Calculated properties

transition-state theory on rev-vdW-DF2//r²SCAN+rVV10 (no better than guessing on published processes) run on bare Mo(110) versus AlN(0001), with NH2 on three in four of the top Al atoms and NH3 on the rest, initial uptake of MoCl5 after the inhibitor acetylacetone (enol) (100 Pa; a layer with a one-molecule gap in each cell wherever it stays), precursor at 10 Pa (remark: this method missed its lab check on sticking probabilities; first steps on ideal surfaces, not a film's selectivity; the limits are for a further step that takes 1 s or no time; this approach missed its lab check on selectivity; uptake on AlN may be too low; uptake on Mo(110) may be too high) finished: lower bound on log10(r_uptake on Mo(110) / r_uptake on AlN) at 550 °C = 1.6, upper bound on log10 of the uptake-rate ratio, Mo(110) to AlN, at 550 °C = 4.7